DFT results

## Ta2Tb2C3(001) in C2/m
r2SCAN results
remark: on the C side of (001), with the saddle 0.44 eV below the gas
barrier to splitting gaseous NH3 in r2SCAN: 0.00 eV